{"formula": "HfNbSn2S8", "case": "neutral Hf-on-Sn antisite (site 1 of 2) in a sheet, 36-atom cell, from the pure elements", "xc": "DFT-r2SCAN", "formation energy [eV]": -3.74}
{"formula": "Y8C4Bi", "sg": "C2/m", "case": "neutral C vacancy (site 1 of 2), 26-atom cell, from the pure elements", "xc": "DFT-r2SCAN", "formation energy [eV]": 1.42}
{"formula": "SrMg6Au4", "sg": "P-6m2, #187", "case": "neutral O in an interstitial position, 33-atom cell, from the pure elements", "xc": "DFT-r2SCAN", "formation energy [eV]": -3.42}
{"formula": "Ga8TeSe5S2", "sg": "P3m1, #156", "case": "neutral S vacancy (site 2 of 2), 48-atom cell, from the pure elements", "xc": "HSE06+D3(BJ)", "remark": "doubtful: it includes the strain energy of another functional's geometry", "formation energy [eV]": 3.99}
{"formula": "Pt6Cu5As", "sg": "Immm, #71", "case": "neutral Pt vacancy (next to 1 As, 7 Cu and 4 Pt), 36-atom cell, from the pure elements", "xc": "PET-MAD-S 1.6 (machine-learned potential)", "formation energy [eV]": 1.30}
{"formula": "La2PdNi4Sb3", "sg": "P-4m2, #115", "case": "neutral Sb vacancy (5-fold site), 30-atom cell, from the pure elements", "xc": "DFT-HSE06", "remark": "doubtful: it includes the strain energy of another functional's geometry", "formation energy [eV]": 3.31}
{"formula": "La8Si5As", "sg": "I-4, #82", "case": "neutral Xe in an interstitial position, 28-atom cell, from the pure elements", "xc": "DFT-PBEsol", "formation energy [eV]": 3.08}
{"formula": "YNi5B2", "sg": "Immm, #71", "case": "neutral Y vacancy, 32-atom cell, from the pure elements", "xc": "MACE-MPA-0 (machine-learned potential)", "formation energy [eV]": 4.59}
{"formula": "Ca2Pt4CuSi3", "sg": "P-4m2, #115", "case": "neutral Cu-on-Si antisite (4-fold site), 30-atom cell, from the pure elements", "xc": "PET-OMat-S (machine-learned potential)", "formation energy [eV]": 0.91}
{"formula": "BaYCuNiO5", "sg": "P4mm", "case": "neutral O interstitial, 36-atom cell, from the pure elements", "xc": "DFT-r2SCAN", "formation energy [eV]": -0.68}
{"formula": "YAgSSe", "sg": "Cmm2, #35", "case": "neutral Y vacancy (next to 4 S and 2 Se), 32-atom cell, from the pure elements", "xc": "DFT-PBEsol", "formation energy [eV]": 7.51}
{"formula": "HfTiNi2Cu2In2", "sg": "P-4m2, #115", "case": "neutral Ti-on-Ni antisite, 32-atom cell, from the pure elements", "xc": "PET-OMat-S (machine-learned potential)", "formation energy [eV]": 1.62}
{"formula": "Cs2Li2ThSe4", "sg": "C2/m, #12", "case": "neutral Li vacancy, 27-atom cell, from the pure elements", "xc": "TM", "remark": "doubtful: it includes the strain energy of another functional's geometry", "formation energy [eV]": 3.28}
{"formula": "Hf2NiSi3", "sg": "Fmmm, #69", "case": "neutral Ni vacancy, 36-atom cell, from the pure elements", "xc": "PET-OMat-S (machine-learned potential)", "formation energy [eV]": 1.19}
{"formula": "Ca5InGa2", "sg": "Fmmm, #69", "case": "neutral interstitial In, 32-atom cell, from the pure elements", "xc": "DFT-r2SCAN", "formation energy [eV]": 0.45}
{"formula": "Ba2Pt3AgSn4", "sg": "P-4m2, #115", "case": "neutral Pt vacancy (5-fold site), 30-atom cell, from the pure elements", "xc": "PET-OMat-S (machine-learned potential)", "formation energy [eV]": 1.85}
{"formula": "Cd3Zn4Se7", "sg": "R3", "case": "neutral Se vacancy (next to 1 Cd and 3 Zn), 28-atom cell, from the pure elements", "xc": "DFT-r2SCAN", "formation energy [eV]": 3.43}
{"formula": "Zr6C3O2", "sg": "C2/m, #12", "case": "neutral O vacancy, 33-atom cell, from the pure elements", "xc": "DFT-r2SCAN", "formation energy [eV]": 5.71}
{"formula": "Ba2Ag3ZnAl4", "sg": "P-4m2, #115", "case": "neutral Ag-on-Al antisite (site 1 of 3), 40-atom cell, from the pure elements", "xc": "rev-vdW-DF2", "remark": "doubtful: it includes the strain energy of another functional's geometry", "formation energy [eV]": 0.31}
{"formula": "Cd2HgZnTe4", "sg": "Pm, #6", "case": "neutral Hg vacancy, 32-atom cell, from the pure elements", "xc": "DFT-PBEsol", "formation energy [eV]": 1.71}
{"formula": "RuRh2", "sg": "P-3m1, #164", "case": "neutral H in an interstitial position, 27-atom cell, Ru-rich", "xc": "DFT-r2SCAN", "formation energy [eV]": 0.21}
{"formula": "Ta3VN4", "sg": "P-6m2, #187", "case": "neutral Ta vacancy (site 2 of 2), 32-atom cell, from the pure elements", "xc": "DFT-r2SCAN", "formation energy [eV]": 3.94}
{"formula": "RbPS3", "sg": "Immm, #71", "case": "neutral S vacancy (3-fold site), 40-atom cell, from the pure elements", "xc": "DFT-HSE06", "formation energy [eV]": 0.88}
{"formula": "VRh3", "sg": "P63/mmc, #194", "case": "neutral Rh vacancy, 24-atom cell, V-rich", "xc": "DFT-PBEsol", "formation energy [eV]": 2.20}